Relaxed structures from a DFT study of the etch step (*NH)Si(CH3)3 + HCl(g) → *NH2 + SiCl(CH3)3(g) (HCl breaking the last Si-N back bond) on α-cristobalite SiO2(101) with 4.9 single silanols per nm²

They can include metastable forms, forms that only their symmetry keeps from distorting, and reference structures, such as a clean host or a free molecule. Many lattices were held, and may come from another functional. Learned potentials proposed many of the starting structures, and made any amorphous part.

A slab (3 C, 25 H, 1 N, 63 O and 33 Si atoms), relaxed in r2SCAN+rVV10 with the first 40 atoms held:
125
Lattice="12.8567 0 0 -2.0524 12.6918 0 0 0 25" pbc="T T F"
H 7.08 2.814 6
H 3.353 5.987 6
H -0.375 9.16 6
H 8.755 12.333 6
H 1.73 0.184 6.474
H 10.859 3.357 6.474
H 7.132 6.53 6.474
H 3.405 9.703 6.474
O 5.86 1.102 7.332
O 2.133 4.275 7.332
O 11.262 7.448 7.332
O 7.535 10.621 7.332
Si 6.589 2.542 7.355
Si 2.862 5.715 7.355
Si -0.866 8.888 7.355
Si 8.264 12.061 7.355
Si 2.254 0.295 7.843
O 9.267 0.518 7.774
Si 11.383 3.467 7.843
O 5.539 3.691 7.774
Si 7.656 6.64 7.843
O 1.812 6.864 7.774
Si 3.929 9.813 7.843
O 10.941 10.037 7.774
O 0 2.816 7.898
O 9.129 5.989 7.898
O 5.402 9.162 7.898
O 1.675 12.335 7.898
Si 5.232 0.017 8.345
O 2.383 1.84 8.29
Si 1.505 3.19 8.345
O 11.512 5.013 8.29
Si 10.634 6.363 8.345
O 7.785 8.186 8.29
Si 6.907 9.536 8.345
O 4.058 11.358 8.29
O 7.806 2.577 8.414
O 4.078 5.75 8.414
O 0.351 8.923 8.414
O 9.481 12.096 8.414
Si 9.105 1.719 8.853
O 10.408 2.675 8.865
Si 5.378 4.891 8.855
O 6.681 5.848 8.866
Si 1.651 8.066 8.854
O 2.955 9.02 8.866
Si 10.782 11.239 8.855
O -0.773 12.195 8.866
O 5.254 0.67 9.814
O 1.524 3.826 9.827
O 10.649 7.001 9.826
O 6.911 10.177 9.825
O 8.91 1.147 10.352
O 5.184 4.314 10.353
O 1.452 7.501 10.356
O 10.598 10.673 10.36
Si 4.571 0.421 11.247
O 0.028 2.18 11.233
O 9.16 5.356 11.238
O 5.455 8.516 11.249
O 1.737 11.69 11.216
Si 0.835 3.587 11.261
Si 9.96 6.767 11.261
Si 6.23 9.942 11.265
O 3.535 1.622 11.559
O -0.172 4.808 11.582
O 8.953 7.985 11.587
O 5.201 11.143 11.593
Si 9.356 1.365 11.894
Si 5.632 4.524 11.897
Si 1.909 7.715 11.897
Si 11.049 10.893 11.902
O 10.827 0.759 12.165
O 7.106 3.925 12.166
O 3.378 7.104 12.154
O -0.332 10.305 12.178
O 9.481 2.934 12.264
O 5.743 6.091 12.271
O 2.027 9.28 12.278
O -1.705 12.461 12.279
O 5.727 0.46 12.373
Si 12.373 1.149 12.383
O 1.984 3.59 12.402
Si 8.653 4.315 12.382
O 11.115 6.778 12.396
Si 4.927 7.477 12.385
O 7.398 9.971 12.387
Si 1.222 10.676 12.382
Si 3.311 2.72 12.732
Si -0.413 5.918 12.74
Si 8.716 9.105 12.739
O 8.295 0.586 12.831
O 4.573 3.729 12.829
O 0.848 6.927 12.835
O 9.99 10.1 12.835
Si 4.977 12.255 12.761
O -0.248 1.853 13.838
O 8.896 5.004 13.842
O 5.15 8.158 13.85
O 1.499 11.396 13.822
O 2.99 1.95 14.133
O -0.757 5.175 14.149
H 2.437 11.383 14.097
H 3.26 1.022 14.189
H 0.658 1.803 14.176
H 9.809 4.973 14.164
H 6.068 8.181 14.162
O 8.362 8.374 14.153
H 4.773 10.45 14.174
N 4.653 11.462 14.231
H -0.413 4.281 14.273
H 8.723 7.492 14.3
H 7.048 1.779 15.02
H 7.406 12.513 15.459
H 5.446 1.325 15.611
C 6.52 1.213 15.794
Si 4.993 12.117 15.828
H 7.13 10.908 16.142
C 6.814 11.956 16.192
H 6.739 1.693 16.753
H 2.918 11.215 16.853
H 4.253 10.068 17.008
C 3.991 11.13 17.05
H 7.07 12.332 17.188
H 4.169 11.472 18.074

A slab (3 C, 25 H, 1 N, 63 O and 33 Si atoms), relaxed in r2SCAN+rVV10 with the first 40 atoms held:
125
Lattice="12.8567 0 0 -2.0524 12.6918 0 0 0 27.5" pbc="T T F"
H 7.08 2.814 6
H 3.353 5.987 6
H -0.375 9.16 6
H 8.755 12.333 6
H 1.73 0.184 6.474
H 10.859 3.357 6.474
H 7.132 6.53 6.474
H 3.405 9.703 6.474
O 5.86 1.102 7.332
O 2.133 4.275 7.332
O 11.262 7.448 7.332
O 7.535 10.621 7.332
Si 6.589 2.542 7.355
Si 2.862 5.715 7.355
Si -0.866 8.888 7.355
Si 8.264 12.061 7.355
Si 2.254 0.295 7.843
O 9.267 0.518 7.773
Si 11.383 3.467 7.843
O 5.539 3.691 7.773
Si 7.656 6.64 7.843
O 1.812 6.864 7.773
Si 3.929 9.813 7.843
O 10.941 10.037 7.773
O 0 2.816 7.898
O 9.129 5.989 7.898
O 5.402 9.162 7.898
O 1.675 12.335 7.898
Si 5.232 0.017 8.345
O 2.383 1.84 8.29
Si 1.505 3.19 8.345
O 11.512 5.013 8.29
Si 10.634 6.363 8.345
O 7.785 8.186 8.29
Si 6.907 9.536 8.345
O 4.058 11.358 8.29
O 7.806 2.577 8.414
O 4.078 5.75 8.414
O 0.351 8.923 8.414
O 9.481 12.096 8.414
Si 9.105 1.719 8.853
O 10.407 2.675 8.865
Si 5.378 4.891 8.855
O 6.68 5.848 8.866
Si 1.651 8.066 8.854
O 2.955 9.02 8.867
Si 10.782 11.239 8.855
O -0.774 12.196 8.866
O 5.256 0.673 9.813
O 1.525 3.829 9.826
O 10.648 7.002 9.826
O 6.907 10.178 9.825
O 8.912 1.143 10.35
O 5.184 4.315 10.353
O 1.453 7.5 10.356
O 10.602 10.67 10.359
Si 4.575 0.426 11.247
O 0.029 2.19 11.237
O 9.159 5.364 11.246
O 1.741 11.695 11.218
Si 0.837 3.595 11.261
Si 9.962 6.773 11.263
O 5.46 8.519 11.259
Si 6.233 9.946 11.27
O 3.538 1.626 11.558
O -0.167 4.819 11.582
O 8.958 7.994 11.59
O 5.203 11.144 11.605
Si 9.362 1.368 11.89
Si 5.635 4.524 11.897
Si 1.913 7.718 11.896
Si 11.056 10.897 11.901
O 10.832 0.761 12.163
O 7.108 3.925 12.167
O 3.381 7.104 12.153
O -0.325 10.309 12.182
O 9.487 2.938 12.254
O 5.746 6.09 12.272
O 2.035 9.284 12.272
O -1.697 12.467 12.267
O 5.732 0.467 12.371
Si 12.377 1.151 12.382
O 1.988 3.598 12.4
Si 8.655 4.315 12.384
O 11.119 6.786 12.396
Si 4.93 7.477 12.391
O 7.404 9.98 12.387
Si 1.23 10.679 12.383
Si 3.312 2.724 12.73
Si -0.409 5.927 12.74
Si 8.723 9.115 12.741
O 8.3 0.593 12.831
O 4.576 3.73 12.832
O 0.852 6.936 12.838
O 9.997 10.108 12.838
Si 4.981 12.264 12.766
O -0.244 1.847 13.84
O 8.897 4.993 13.849
O 1.509 11.394 13.824
O 5.15 8.151 13.859
O 2.983 1.955 14.131
O -0.758 5.184 14.148
H 2.448 11.384 14.099
H 3.262 1.03 14.193
H 0.664 1.8 14.175
H 9.811 4.965 14.169
H 6.066 8.174 14.171
O 8.367 8.387 14.156
H 4.791 10.478 14.208
N 4.658 11.488 14.246
H -0.399 4.298 14.284
H 8.742 7.512 14.313
H 7.048 1.83 14.965
H 5.436 1.393 15.54
H 7.39 12.592 15.505
C 6.506 1.282 15.742
Si 4.974 12.187 15.832
H 7.115 10.997 16.212
C 6.788 12.042 16.236
H 6.712 1.783 16.693
H 2.881 11.337 16.87
H 4.196 10.17 17.04
C 3.953 11.237 17.067
H 7.019 12.439 17.229
H 4.138 11.59 18.086

A slab (3 C, 1 Cl, 26 H, 1 N, 63 O and 33 Si atoms), relaxed in r2SCAN+rVV10 with the first 40 atoms held:
127
Lattice="12.8567 0 0 -2.0524 12.6918 0 0 0 27.5" pbc="T T F"
H 7.08 2.814 6
H 3.353 5.987 6
H -0.375 9.16 6
H 8.755 12.333 6
H 1.73 0.184 6.474
H 10.859 3.357 6.474
H 7.132 6.53 6.474
H 3.405 9.703 6.474
O 5.86 1.102 7.332
O 2.133 4.275 7.332
O 11.262 7.448 7.332
O 7.535 10.621 7.332
Si 6.589 2.542 7.355
Si 2.862 5.715 7.355
Si -0.866 8.888 7.355
Si 8.264 12.061 7.355
Si 2.254 0.295 7.843
O 9.267 0.518 7.773
Si 11.383 3.467 7.843
O 5.539 3.691 7.773
Si 7.656 6.64 7.843
O 1.812 6.864 7.773
Si 3.929 9.813 7.843
O 10.941 10.037 7.773
O 0 2.816 7.898
O 9.129 5.989 7.898
O 5.402 9.162 7.898
O 1.675 12.335 7.898
Si 5.232 0.017 8.345
O 2.383 1.84 8.29
Si 1.505 3.19 8.345
O 11.512 5.013 8.29
Si 10.634 6.363 8.345
O 7.785 8.186 8.29
Si 6.907 9.536 8.345
O 4.058 11.358 8.29
O 7.806 2.577 8.414
O 4.078 5.75 8.414
O 0.351 8.923 8.414
O 9.481 12.096 8.414
Si 9.113 1.724 8.843
Si 10.772 11.235 8.848
O 10.41 2.682 8.866
Si 5.378 4.892 8.859
O 6.681 5.848 8.864
Si 1.65 8.064 8.858
O 2.953 9.023 8.864
O -0.773 12.184 8.869
O 1.53 3.851 9.811
O 10.688 7.012 9.816
O 6.922 10.185 9.826
O 5.22 0.601 9.857
O 8.966 1.148 10.348
O 10.48 10.647 10.32
O 5.21 4.321 10.364
O 1.476 7.485 10.356
O 0.221 2.106 11.25
O 9.24 5.316 11.193
Si 10.021 6.734 11.249
O 5.506 8.491 11.235
Si 4.618 0.399 11.345
Si 0.914 3.571 11.27
Si 6.302 9.896 11.281
O 1.802 11.678 11.455
O -0.166 4.721 11.625
O 8.983 7.921 11.585
O 3.637 1.624 11.704
O 5.287 11.09 11.701
O -0.318 10.102 11.824
Si 11.081 10.782 11.817
Si 9.519 1.379 11.851
Si 5.708 4.521 11.897
Si 1.953 7.675 11.896
O 10.977 0.755 12.108
O 7.188 3.906 12.117
O 3.437 7.072 12.121
O -1.601 12.336 12.224
O 9.593 2.934 12.256
O 5.832 6.089 12.276
O 2.054 9.227 12.317
O 5.862 0.444 12.401
Si 12.546 1.056 12.374
O 2.1 3.668 12.356
Si 8.732 4.298 12.352
O 11.171 6.743 12.385
Si 4.977 7.454 12.375
O 7.477 9.916 12.391
Si 1.122 10.553 12.421
Si 8.788 9.033 12.744
Si 5.144 12.316 12.731
O 8.48 0.581 12.81
Si 3.379 2.785 12.818
Si -0.37 5.873 12.75
O 0.917 6.844 12.826
O 10.071 10.011 12.828
O 4.684 3.748 12.874
O -0.08 1.695 13.849
O 8.961 4.999 13.808
O 5.196 8.163 13.832
O 0.88 11.035 13.921
H 9.871 4.957 14.143
H 0.837 1.703 14.172
O 2.928 2.183 14.241
O -0.748 5.193 14.183
H 6.096 8.092 14.182
O 8.432 8.294 14.154
H 8.766 7.395 14.274
H 4.914 10.621 14.337
H 8.191 11.895 14.299
H -0.261 4.405 14.448
N 4.985 11.645 14.382
H 1.46 11.598 14.483
H 3.513 1.555 14.736
H 4.045 11.988 14.785
H 8.725 1.796 15.153
H 7.936 10.443 15.29
C 7.869 11.534 15.277
Cl 4.597 0.125 15.688
Si 6.18 12.129 15.742
H 7.072 1.617 15.787
C 8.107 1.279 15.89
H 8.586 11.909 16.016
H 8.45 1.578 16.886
H 5.475 10.146 17.047
C 5.508 11.227 17.213
H 4.5 11.569 17.459
H 6.153 11.403 18.08

A slab (3 C, 1 Cl, 26 H, 1 N, 63 O and 33 Si atoms), relaxed in r2SCAN+rVV10 with the first 40 atoms held:
127
Lattice="12.8567 0 0 -2.0524 12.6918 0 0 0 27.5" pbc="T T F"
H 7.08 2.814 6
H 3.353 5.987 6
H -0.375 9.16 6
H 8.755 12.333 6
H 1.73 0.184 6.474
H 10.859 3.357 6.474
H 7.132 6.53 6.474
H 3.405 9.703 6.474
O 5.86 1.102 7.332
O 2.133 4.275 7.332
O 11.262 7.448 7.332
O 7.535 10.621 7.332
Si 6.589 2.542 7.355
Si 2.862 5.715 7.355
Si -0.866 8.888 7.355
Si 8.264 12.061 7.355
Si 2.254 0.295 7.843
O 9.267 0.518 7.773
Si 11.383 3.467 7.843
O 5.539 3.691 7.773
Si 7.656 6.64 7.843
O 1.812 6.864 7.773
Si 3.929 9.813 7.843
O 10.941 10.037 7.773
O 0 2.816 7.898
O 9.129 5.989 7.898
O 5.402 9.162 7.898
O 1.675 12.335 7.898
Si 5.232 0.017 8.345
O 2.383 1.84 8.29
Si 1.505 3.19 8.345
O 11.512 5.013 8.29
Si 10.634 6.363 8.345
O 7.785 8.186 8.29
Si 6.907 9.536 8.345
O 4.058 11.358 8.29
O 7.806 2.577 8.414
O 4.078 5.75 8.414
O 0.351 8.923 8.414
O 9.481 12.096 8.414
Si 9.105 1.718 8.856
O 10.407 2.675 8.865
Si 5.38 4.893 8.85
O 6.68 5.85 8.865
Si 1.651 8.063 8.852
O 2.952 9.02 8.865
Si 10.781 11.238 8.855
O -0.774 12.196 8.865
O 5.225 0.668 9.823
O 1.524 3.839 9.819
O 10.657 7.011 9.82
O 6.919 10.185 9.821
O 5.204 4.312 10.349
O 1.462 7.461 10.34
O 8.913 1.148 10.357
O 10.596 10.665 10.356
O 0.059 2.18 11.233
O 9.187 5.362 11.234
O 5.442 8.55 11.247
Si 4.579 0.451 11.285
Si 0.84 3.6 11.254
Si 9.975 6.778 11.257
Si 6.242 9.96 11.264
O 1.747 11.724 11.291
O 3.566 1.663 11.633
O -0.185 4.809 11.573
O 8.961 7.99 11.582
O 5.236 11.175 11.599
Si 9.383 1.368 11.894
Si 5.67 4.554 11.881
Si 1.931 7.694 11.875
Si 11.068 10.881 11.893
O 10.856 0.761 12.146
O 3.402 7.084 12.144
O 7.135 3.944 12.172
O 5.797 6.125 12.225
O 2.05 9.264 12.205
O -0.319 10.276 12.154
O 9.508 2.939 12.256
O -1.681 12.45 12.262
O 5.771 0.51 12.379
Si 12.405 1.139 12.376
O 1.993 3.64 12.385
Si 8.687 4.321 12.379
O 11.132 6.798 12.39
Si 4.944 7.488 12.373
O 7.41 9.972 12.385
Si 1.233 10.646 12.4
Si -0.403 5.926 12.728
Si 8.731 9.109 12.735
Si 3.325 2.802 12.763
O 4.599 3.801 12.834
O 0.872 6.915 12.826
O 10.006 10.097 12.836
Si 5.002 12.283 12.763
O 8.331 0.601 12.856
O -0.216 1.834 13.835
O 8.955 5.006 13.839
O 5.178 8.138 13.85
O 1.478 11.24 13.886
H 9.885 5 14.12
O -0.767 5.19 14.14
O 8.373 8.375 14.148
H 2.418 11.287 14.143
H 0.687 1.772 14.181
O 2.956 2.172 14.211
H 6.097 8.141 14.157
N 4.617 11.437 14.187
H -0.385 4.317 14.294
H 8.774 7.515 14.315
H 4.945 10.484 14.291
H 3.563 1.578 14.675
H 7.028 2.336 14.662
H 5.784 3.522 15.067
H 4.549 11.904 15.08
C 6.651 2.985 15.46
H 7.432 3.723 15.672
Cl 4.785 0.59 16.413
H 8.157 0.48 16.841
Si 6.225 2.025 16.98
C 7.669 1.055 17.633
H 4.538 3.572 17.899
H 8.417 1.736 18.053
C 5.424 3.065 18.291
H 7.364 0.363 18.421
H 6.12 3.831 18.648
H 5.118 2.459 19.147

A slab (3 C, 1 Cl, 26 H, 1 N, 63 O and 33 Si atoms), relaxed in r2SCAN+rVV10 with the first 40 atoms held:
127
Lattice="12.8567 0 0 -2.0524 12.6918 0 0 0 27.5" pbc="T T F"
H 7.08 2.814 6
H 3.353 5.987 6
H -0.375 9.16 6
H 8.755 12.333 6
H 1.73 0.184 6.474
H 10.859 3.357 6.474
H 7.132 6.53 6.474
H 3.405 9.703 6.474
O 5.86 1.102 7.332
O 2.133 4.275 7.332
O 11.262 7.448 7.332
O 7.535 10.621 7.332
Si 6.589 2.542 7.355
Si 2.862 5.715 7.355
Si -0.866 8.888 7.355
Si 8.264 12.061 7.355
Si 2.254 0.295 7.843
O 9.267 0.518 7.773
Si 11.383 3.467 7.843
O 5.539 3.691 7.773
Si 7.656 6.64 7.843
O 1.812 6.864 7.773
Si 3.929 9.813 7.843
O 10.941 10.037 7.773
O 0 2.816 7.898
O 9.129 5.989 7.898
O 5.402 9.162 7.898
O 1.675 12.335 7.898
Si 5.232 0.017 8.345
O 2.383 1.84 8.29
Si 1.505 3.19 8.345
O 11.512 5.013 8.29
Si 10.634 6.363 8.345
O 7.785 8.186 8.29
Si 6.907 9.536 8.345
O 4.058 11.358 8.29
O 7.806 2.577 8.414
O 4.078 5.75 8.414
O 0.351 8.923 8.414
O 9.481 12.096 8.414
Si 9.097 1.717 8.848
O 10.409 2.665 8.868
Si 5.382 4.892 8.851
O 6.681 5.85 8.866
Si 1.653 8.068 8.854
O 2.956 9.021 8.865
Si 10.781 11.239 8.858
O -0.774 12.196 8.865
O 5.275 0.679 9.809
O 10.663 7 9.827
O 6.932 10.184 9.82
O 1.506 3.778 9.855
O 8.817 1.131 10.322
O 5.206 4.314 10.351
O 1.471 7.511 10.362
O 10.608 10.673 10.364
Si 4.618 0.397 11.244
O 9.266 5.295 11.248
O 5.517 8.485 11.225
O 1.772 11.677 11.187
Si 0.877 3.567 11.328
Si 10.012 6.733 11.275
Si 6.271 9.92 11.263
O 0.072 2.169 11.393
O 3.58 1.593 11.583
O 8.971 7.919 11.619
O 5.221 11.095 11.605
O -0.091 4.81 11.673
Si 9.362 1.288 11.835
O 10.823 0.612 11.911
Si 5.715 4.52 11.877
Si 1.966 7.729 11.891
Si 11.075 10.87 11.906
O 7.183 3.905 12.117
O 3.434 7.101 12.122
O -0.293 10.291 12.148
O 9.54 2.845 12.235
O 5.811 6.08 12.27
O 2.089 9.294 12.277
O -1.697 12.428 12.328
O 5.771 0.425 12.368
Si 12.29 1.066 12.405
O 2.071 3.569 12.434
Si 8.741 4.24 12.371
O 11.175 6.775 12.398
Si 4.984 7.462 12.37
O 7.444 9.945 12.378
Si 1.255 10.674 12.361
Si 3.416 2.723 12.719
Si 8.75 9.066 12.746
O 8.34 0.527 12.832
O 4.669 3.725 12.827
Si -0.344 5.957 12.794
O 10.042 10.036 12.834
Si 5.012 12.211 12.772
O 0.921 6.962 12.856
O 8.969 4.893 13.846
O 5.195 8.15 13.833
O 1.512 11.427 13.792
O 12.118 1.628 13.904
H 2.443 11.398 14.091
H 3.252 0.989 14.161
O 3.226 1.961 14.172
H 9.866 4.828 14.202
O -0.692 5.312 14.241
H 6.11 8.171 14.155
O 8.372 8.371 14.173
H 4.769 10.411 14.171
N 4.681 11.426 14.242
H -0.032 2 14.448
H 8.79 7.528 14.381
H -0.032 4.769 14.693
H 7.257 1.707 15.069
H 2.2 2.605 15.181
H 7.494 12.354 15.469
H 5.633 1.331 15.656
C 6.698 1.163 15.838
Si 5.073 12.041 15.844
Cl 1.242 3.164 15.947
H 7.166 10.731 16.083
C 6.888 11.786 16.183
H 6.944 1.622 16.8
H 4.209 10.003 16.946
H 2.96 11.248 16.882
C 4.028 11.077 17.05
H 7.166 12.111 17.19
H 4.25 11.349 18.086

A slab (3 C, 1 Cl, 26 H, 1 N, 63 O and 33 Si atoms), relaxed in r2SCAN+rVV10 with the first 40 atoms held:
127
Lattice="12.8567 0 0 -2.0524 12.6918 0 0 0 27.5" pbc="T T F"
H 7.08 2.814 6
H 3.353 5.987 6
H -0.375 9.16 6
H 8.755 12.333 6
H 1.73 0.184 6.474
H 10.859 3.357 6.474
H 7.132 6.53 6.474
H 3.405 9.703 6.474
O 5.86 1.102 7.332
O 2.133 4.275 7.332
O 11.262 7.448 7.332
O 7.535 10.621 7.332
Si 6.589 2.542 7.355
Si 2.862 5.715 7.355
Si -0.866 8.888 7.355
Si 8.264 12.061 7.355
Si 2.254 0.295 7.843
O 9.267 0.518 7.773
Si 11.383 3.467 7.843
O 5.539 3.691 7.773
Si 7.656 6.64 7.843
O 1.812 6.864 7.773
Si 3.929 9.813 7.843
O 10.941 10.037 7.773
O 0 2.816 7.898
O 9.129 5.989 7.898
O 5.402 9.162 7.898
O 1.675 12.335 7.898
Si 5.232 0.017 8.345
O 2.383 1.84 8.29
Si 1.505 3.19 8.345
O 11.512 5.013 8.29
Si 10.634 6.363 8.345
O 7.785 8.186 8.29
Si 6.907 9.536 8.345
O 4.058 11.358 8.29
O 7.806 2.577 8.414
O 4.078 5.75 8.414
O 0.351 8.923 8.414
O 9.481 12.096 8.414
Si 9.099 1.718 8.848
O 10.408 2.668 8.867
Si 5.38 4.892 8.852
O 6.681 5.849 8.866
Si 1.651 8.066 8.857
O 2.956 9.018 8.866
Si 10.781 11.241 8.861
O -0.771 12.194 8.865
O 5.275 0.668 9.812
O 1.541 3.798 9.842
O 10.654 6.997 9.828
O 6.919 10.175 9.825
O 8.838 1.136 10.329
O 5.194 4.312 10.349
O 1.452 7.51 10.364
O 10.602 10.712 10.381
Si 4.604 0.384 11.241
O 0.041 2.14 11.228
O 9.212 5.314 11.243
O 5.489 8.485 11.24
O 1.781 11.649 11.194
Si 0.865 3.536 11.282
Si 9.993 6.735 11.273
Si 6.251 9.917 11.267
O 3.554 1.572 11.56
O -0.128 4.764 11.613
O 8.974 7.94 11.621
O 5.206 11.1 11.609
Si 9.347 1.317 11.851
Si 5.666 4.511 11.886
Si 1.922 7.7 11.905
Si 11.053 10.903 11.93
O 10.814 0.664 11.991
O 7.138 3.906 12.142
O 3.399 7.095 12.133
O 9.506 2.877 12.247
O -0.317 10.33 12.177
O 5.767 6.072 12.281
O 2.026 9.261 12.316
O 5.753 0.428 12.372
Si 12.314 1.129 12.359
O 2.011 3.502 12.433
Si 8.692 4.266 12.376
O 11.159 6.747 12.394
Si 4.948 7.459 12.38
O 7.423 9.946 12.382
Si 1.242 10.67 12.38
O -1.728 12.457 12.388
Si 3.371 2.677 12.726
O 8.318 0.544 12.83
O 4.606 3.71 12.814
Si -0.379 5.881 12.761
O 0.882 6.893 12.847
Si 8.735 9.077 12.752
O 10.014 10.065 12.847
Si 4.997 12.219 12.772
O 12.372 1.959 13.754
O 8.928 4.935 13.844
O 5.158 8.147 13.843
O 1.522 11.435 13.8
H 3.334 0.904 14.086
H 2.452 11.398 14.102
O 3.222 1.869 14.15
H 9.839 4.907 14.171
O -0.727 5.146 14.17
H 6.072 8.166 14.167
O 8.365 8.373 14.176
H 4.771 10.431 14.195
H -0.415 4.237 14.279
N 4.683 11.446 14.253
H 8.75 7.508 14.358
H -0.107 1.598 14.57
H 7.19 1.763 15.058
H 7.517 12.452 15.283
H 2.135 2.004 15.429
H 5.609 1.316 15.708
C 6.687 1.192 15.845
Si 5.137 12.089 15.83
H 7.282 10.858 16.007
C 6.978 11.909 16.066
Cl 1.22 1.906 16.381
H 6.953 1.653 16.801
H 4.435 10.029 17.003
H 3.127 11.216 16.996
H 7.311 12.296 17.034
C 4.21 11.095 17.101
H 4.482 11.395 18.118

A slab (3 C, 1 Cl, 26 H, 1 N, 63 O and 33 Si atoms), relaxed in r2SCAN+rVV10 with the first 40 atoms held:
127
Lattice="12.8567 0 0 -2.0524 12.6918 0 0 0 27.5" pbc="T T F"
H 7.08 2.814 6
H 3.353 5.987 6
H -0.375 9.16 6
H 8.755 12.333 6
H 1.73 0.184 6.474
H 10.859 3.357 6.474
H 7.132 6.53 6.474
H 3.405 9.703 6.474
O 5.86 1.102 7.332
O 2.133 4.275 7.332
O 11.262 7.448 7.332
O 7.535 10.621 7.332
Si 6.589 2.542 7.355
Si 2.862 5.715 7.355
Si -0.866 8.888 7.355
Si 8.264 12.061 7.355
Si 2.254 0.295 7.843
O 9.267 0.518 7.773
Si 11.383 3.467 7.843
O 5.539 3.691 7.773
Si 7.656 6.64 7.843
O 1.812 6.864 7.773
Si 3.929 9.813 7.843
O 10.941 10.037 7.773
O 0 2.816 7.898
O 9.129 5.989 7.898
O 5.402 9.162 7.898
O 1.675 12.335 7.898
Si 5.232 0.017 8.345
O 2.383 1.84 8.29
Si 1.505 3.19 8.345
O 11.512 5.013 8.29
Si 10.634 6.363 8.345
O 7.785 8.186 8.29
Si 6.907 9.536 8.345
O 4.058 11.358 8.29
O 7.806 2.577 8.414
O 4.078 5.75 8.414
O 0.351 8.923 8.414
O 9.481 12.096 8.414
Si 1.648 8.066 8.848
Si 10.785 11.242 8.844
Si 9.102 1.716 8.852
O 10.405 2.673 8.865
Si 5.377 4.892 8.855
O 6.681 5.847 8.867
O 2.957 9.014 8.867
O -0.773 12.199 8.865
O 5.284 0.686 9.806
O 1.522 3.827 9.83
O 10.632 6.977 9.842
O 6.943 10.151 9.84
O 8.897 1.106 10.332
O 1.404 7.5 10.338
O 10.633 10.653 10.342
O 5.175 4.327 10.357
O 1.852 11.648 11.191
Si 4.645 0.398 11.251
O 0.057 2.195 11.264
Si 0.878 3.591 11.29
O 9.224 5.33 11.344
Si 10.029 6.733 11.317
O 5.534 8.458 11.262
Si 6.295 9.886 11.292
O 3.584 1.563 11.596
O 5.261 11.07 11.645
O -0.108 4.815 11.653
O 9.019 7.948 11.69
Si 1.969 7.681 11.842
Si -1.69 10.91 11.849
Si 9.412 1.295 11.857
Si 5.669 4.479 11.892
O 3.428 7.001 11.939
O 10.884 0.658 12.045
O 7.144 3.854 12.083
O -0.229 10.283 12.109
O 9.543 2.862 12.219
O 2.146 9.24 12.236
O -1.589 12.475 12.206
O 5.788 6.033 12.342
Si 4.935 7.408 12.343
Si 1.33 10.63 12.345
O 5.818 0.435 12.357
Si 12.401 1.11 12.356
O 2.054 3.552 12.4
Si 8.687 4.215 12.399
O 11.214 6.778 12.411
O 7.466 9.901 12.42
Si 8.848 9.15 12.75
O 8.384 0.518 12.835
Si 3.365 2.675 12.756
O 4.636 3.676 12.843
Si -0.309 5.94 12.808
O 10.111 10.145 12.815
Si 5.044 12.216 12.781
O 0.958 6.941 12.857
O 5.018 8.149 13.789
O 1.574 11.335 13.797
O 12.484 1.712 13.857
O 8.961 4.717 13.916
H 2.508 11.337 14.086
H 3.242 0.979 14.198
O 3.076 1.931 14.173
H 0.494 1.961 14.2
H 4.847 10.449 14.235
O -0.465 5.304 14.284
O 8.725 8.555 14.292
N 4.696 11.458 14.263
H 8.285 5.201 14.41
H 11.588 4.801 14.458
H 5.354 7.627 14.532
H 9.537 8.628 14.806
H 7.195 1.801 14.963
H 7.785 7.55 15.028
H 5.522 1.443 15.408
H 7.399 12.449 15.621
C 6.566 1.289 15.698
Cl 7.056 6.644 15.716
Si 4.952 12.176 15.847
C 6.737 11.959 16.344
H 7.007 10.898 16.376
H 6.717 1.79 16.66
H 2.779 11.406 16.777
C 3.834 11.289 17.047
H 4.054 10.217 17.066
H 6.944 12.383 17.331
H 3.961 11.668 18.065
